First-principles data

Compound	Space group	System	Method	Remark	Result
InGaZnO₄	P2/m, #10	Li-Al pair (Li_Zn–Al_Zn), ordered cations, ground-state configuration in each charge state	r2SCAN meta-GGA	not checked against measurements	defect relaxation volume for q = 0 -7.9 Å³; formation energy sensitivity to equibiaxial tensile strain in the (001) plane for the defect with charge 0, ∂E_form/∂ε 64 meV/%; slope of defect formation energy vs. axial tensile strain, uniaxial stress in the [100] direction, q = 0 25 meV/%
Pt (111), bare	-	inhibitor layer of butanal (bound by butanal → C4H7O* + ½ H2), 1.67 nm² surface unit cell, packing density 0.6 molecules/nm²	r²SCAN+rVV10	-	work function Φ 5.25 eV
alpha-quartz SiO2	P3221	Al on Si's site, in its lowest form at each charge	HSE06 hybrid DFT	not checked against measurements	minimum principal component of the elastic dipole tensor, charge state -1, Fermi level at the valence band maximum (positive for expansion) 0.7 eV; intermediate principal value of the force dipole tensor (elastic dipole, positive for dilation of the crystal) in the -1 charge state, E_F at the valence band top 1.6 eV; P_max(q = -1, E_F = E_VBM), largest eigenvalue of the elastic dipole tensor (positive = expansion) 4.2 eV
gas-phase dissociative electron attachment e⁻ + nPrOH → CH3CH2CHOH + H⁻	-	parent molecule: 1-propanol	ωB97M-V//ωB97X-D3(BJ)	not checked against measurements	thermodynamic threshold (T = 0 K) 3.23 eV
gas-phase dissociation TiCl2(NMe2) → TiCl(NMe2) + Cl	-	-	PBE0-D3(BJ)//ωB97X-D3(BJ)	not checked against measurements	dissociation energy at 0 K 4.85 eV
amorphous oxide with a metal composition of In:Ga:Zn = 5:1:3	-	O atom (bonded to 2 In and 1 Zn; to 3 In and 1 Zn without the defect; 3.30 Å from the defect) at an O vacancy (charge +2; the missing O was bonded to 3 In and 1 Zn; nearest metals Zn at 2.1 Å, In at 2.5 Å, In at 2.8 Å, In at 2.9 Å and Zn at 3.2 Å)	r2SCAN meta-GGA	not checked against measurements; a learned potential made the glass; includes a lasting rearrangement of the glass; without the cell's charged background, about 0.2 eV higher per unit of positive charge; with the core hole its sign may differ	initial-state O 1s core-level binding energy shift relative to the O average in the defect-free film -0.66 eV; defect-induced initial-state shift in the O 1s binding energy of the same atom -0.26 eV
β-Si₃N₄(0001) surface terminated with 6.0 NH₂ and 6.0 NH per nm²	-	band of the N-H stretch of NH bonded to two Si (one mode per cell) at the reacting site after the step N-HfCl3* + NH3 → N-HfCl2(NH2)* + HCl (earlier: HfCl4 binds at N-H and loses Cl as HCl), 1.5 nm² supercell	rev-vdW-DF2	such values missed their lab check in r2SCAN+rVV10; the product may have lower forms	ω_harm 3356 cm⁻¹
H atom transfer from adsorbed COH to the Si-terminated (112) surface of tetragonal WSi₂, leaving CO*	-	-	harmonic transition-state theory on r²SCAN+rVV10//rev-vdW-DF2	the same calculation in rev-vdW-DF2 missed its lab check on barriers	decadic logarithm of the forward rate coefficient in s⁻¹ at 200 °C 5.2; decadic logarithm of the forward rate coefficient in s⁻¹ at 300 °C 6.5; decadic logarithm of the forward rate coefficient in s⁻¹ at 400 °C 7.5
interstitial H near the interface of amorphous HfO2 on amorphous InGaZn4O7	-	3.4 Å into the amorphous InGaZn4O7 from interface 1, bonded to 1 O at charge +1, bonded to 2 Zn at charge -1	HSE06 hybrid DFT	one site in one model; shallow levels aren't counted	thermodynamically stable charge state for all Fermi levels in the gap of amorphous InGaZn₄O₇ 1 e
YTe₂	P4/nmm, #129	DFT-r2SCAN optimised crystal structure	LAK + Boltzmann transport with a constant mean free path	the same calculation in r2SCAN missed its lab check; without dispersion, so weakly bound layers or chains may lie too far apart; may not be converged; so anisotropic that a polycrystal's value can lie far from the mean; numerically unsure, as it hardly conducts in one direction	apparent charge-carrier density from the modulus of the mean Hall constant at 295 K 0.591 ×10²² cm⁻³
hydroxylated monoclinic ZrO2(-111), with 4.5 bridging OH per nm²	-	reaction [C4H8O]H* + Ru(EtCp)2 → [C4H8O]Ru(EtCp)* + EtCpH (Ru(EtCp)2 = bis(ethylcyclopentadienyl)ruthenium) at a full inhibitor layer of butanal (bound by butanal + H* → C4H9O*; 3.0 per nm²), less one molecule per cell,, 1.33 nm² cell	r²SCAN+rVV10	not checked against measurements; the separated products may be too high	reaction energy including product desorption, relative to the separated reactants 1.82 eV
oxygen-vacancy–hydrogen complex near the interface of an amorphous Al₂O₃ film on amorphous InGa₃Zn₂O₈	-	0.7 angstroms inside the Al₂O₃ (amorphous) from interface 1	r2SCAN meta-GGA	one site in one model; the passivant doesn't stay bonded at the defect; this method missed its lab check	oxygen-hydrogen bond length, charge state +3 1.008 Å; ω_e of the O-H stretch, charge state +3 2822 cm⁻¹; anharmonic O–H stretch-mode frequency at charge state +3 2343 cm⁻¹; harmonic O–D stretching frequency, charge state +3 2054 cm⁻¹; anharmonic ν(O-D), q = +3 1807 cm⁻¹
LaIrAs	I4₁md, #109	DFT-r2SCAN optimised crystal structure	LAK	-	average Fermi velocity 4.23 ×10⁵ m/s
gaseous (CF3)2CO	-	name: hexafluoroacetone	r²SCAN-D4//ωB97X-D3(BJ)	-	AIE 10.79 eV
wurtzite Al₀.₆₇Sc₀.₃₃N alloyed with Ga at 16.7% of the cation sites	-	(0001)-oriented film at +1% biaxial strain, single Al₂₄Sc₁₆Ga₈N₄₈ special quasirandom structure	r2SCAN meta-GGA	not checked against measurements	a-axis length 3.305 Å; cell length c 5.005 Å
the gas-phase dissociation SiClBrI2 → SiClI2 + Br	-	-	PBE0-D3(BJ)//ωB97X-D3(BJ)	not checked against measurements	dissociation energy at 0 K 3.61 eV